Computed values

AgNiY₂Mg (Cmmm, orthorhombic) was studied in DFT-PBE, where its density of states within about 0.4 eV of the Fermi level equals 0.776 states/eV per atom.
Within DFT-PBEsol, W₃Ge₂Si₄ (C2/m, monoclinic) is found to have a density of states within about 0.4 eV of the Fermi level of 0.168 states/eV per atom.
Aluminum substituting for copper in Cu₂CaO₃ (Pmmn, orthorhombic) (1 in every 8 substituted) was studied in PBE+D3(BJ), where its density of states within about 0.4 eV of the Fermi level equals 0.298 states/eV per atom.
Within DFT-r2SCAN, W substituting for Mo (site 2 of 2) in Mo3CrN4 (P-6m2) (1 in 12) (remark: doubtful) is found to have a density of states within about 0.4 eV of the Fermi level of 0.529 states/eV per atom.
Cobalt substituting for iron in L12 PtFe₃ (Pm3̄m, cubic) (16.7% Co doping) was studied in DFT-PBEsol, where its density of states within about 0.4 eV of the Fermi level equals 1.071 states/eV per atom, its spin polarisation near the Fermi level equals -46.71 %, its net spin moment of the cell equals 15.87 μB and its largest spin moment on one atom equals 2.691 μB.
A neutral Ge vacancy in CaGaGe (P63/mmc) (36-atom cell) was studied in PBE+D3, where its density of states within about 0.4 eV of the Fermi level equals 0.269 states/eV per atom.
Z-phase CrNbN (with -1.2% equibiaxial strain applied parallel to (001)) was studied in DFT-PBE, where its density of states within about 0.4 eV of the Fermi level equals 0.372 states/eV per atom.
Within DFT-PBE, niobium substituting for tantalum (site 1 of 2) in TaSiC₂ (P3m1, trigonal) (1 in every 8 substituted) is found to have a density of states within about 0.4 eV of the Fermi level of 0.258 states/eV per atom.
Vanadium substituting for tantalum in Fe₂Ta (Fd3̄m, cubic) (1 in every 8 substituted) was studied in DFT-r2SCAN, where its density of states within about 0.4 eV of the Fermi level equals 0.872 states/eV per atom, its spin polarisation near the Fermi level equals 15.25 %, its net spin moment of the cell equals 31.33 μB and its largest spin moment on one atom equals 2.098 μB.
Within DFT-PBE, a neutral germanium-on-tungsten antisite defect in WNbGeSi₃ (Amm2, orthorhombic) (36 atoms/cell) is found to have a density of states within about 0.4 eV of the Fermi level of 0.325 states/eV per atom.
Within PBE+rVV10L, PdAu (R-3m) is found to have a density of states within about 0.4 eV of the Fermi level of 0.679 states/eV per atom.
Within DFT-PBEsol, a neutral gallium vacancy in ordered In₀.₅Ga₀.₅Te (R3̄m, rhombohedral) (28 atoms/cell) is found to have a density of states within about 0.4 eV of the Fermi level of 0.375 states/eV per atom.
Within DFT-PBE, tungsten substituting for hafnium in ordered Hf₀.₂₅Ti₀.₇₅Si (Pm, monoclinic) (1 in every 4 substituted) is found to have a density of states within about 0.4 eV of the Fermi level of 0.426 states/eV per atom.
Within DFT-r2SCAN, Ti2SiGe (Pm) is found to have a density of states within about 0.4 eV of the Fermi level of 0.518 states/eV per atom.
Nickel substituting for cobalt (13-fold site) in PtCo₄Fe₅ (P4/mmm, tetragonal) (25% Ni doping) was studied in DFT-PBE, where its density of states within about 0.4 eV of the Fermi level equals 1.152 states/eV per atom, its spin polarisation near the Fermi level equals -39.68 %, its net spin moment of the cell equals 16.6 μB and its largest spin moment on one atom equals 2.825 μB.
ordered Sr₀.₅Ca₀.₅Fe₂As₂ (Cmmm, orthorhombic) was studied in DFT-PBE, where its density of states within about 0.4 eV of the Fermi level equals 0.752 states/eV per atom.
Within DFT-PBEsol, antimony substituting for bismuth in Bi₂Fe₂Rb (I4/mmm, tetragonal) (25% Sb doping) is found to have a density of states within about 0.4 eV of the Fermi level of 0.533 states/eV per atom, a spin polarisation near the Fermi level of -0.03 %, a net spin moment of the cell of 8.832 μB and a largest spin moment on one atom of 2.216 μB.
B substituting for C (site 2 of 3) in Ta4NbC5 (R-3m) (20% B) was studied in DFT (LDA), where its density of states within about 0.4 eV of the Fermi level equals 0.328 states/eV per atom.
Within DFT-PBEsol, Nb₃B₂ (P4/mbm, tetragonal) is found to have a density of states within about 0.4 eV of the Fermi level of 0.321 states/eV per atom.
Within DFT-PBE, N substituting for O in CdFeO2 (R-3m) (12.5% N) is found to have a density of states within about 0.4 eV of the Fermi level of 0.570 states/eV per atom, a spin polarisation near the Fermi level of -84.51 %, a net spin moment of the cell of 17.12 μB and a largest spin moment on one atom of 3.694 μB.
Within DFT-PBE, Ti₃CN₂ (P3̄m1, trigonal) is found to have a density of states within about 0.4 eV of the Fermi level of 0.371 states/eV per atom.
Gallium substituting for zinc in SnZnPt₆ (P4/mmm, tetragonal) (1 in every 4 substituted) was studied in DFT-PBEsol, where its density of states within about 0.4 eV of the Fermi level equals 0.618 states/eV per atom.
Within AM05, Rh (rhodium metal) (Fm3̄m, cubic) is found to have a density of states within about 0.4 eV of the Fermi level of 1.347 states/eV per atom.
Within GFN1-xTB (tight binding), a neutral native carbon interstitial in Si₄Ge₃C (P4̄3m, cubic) (32 atoms/cell) is found to have a density of states within about 0.4 eV of the Fermi level of 0.320 states/eV per atom.